Ga3 In1 O16 V4 (space group C2, no. 5) by B1WC (remark: doubtful: it includes the strain energy of another functional's geometry) → E_mix (ref. InVO4 and GaVO4, both P2/c) 12.74 meV/atom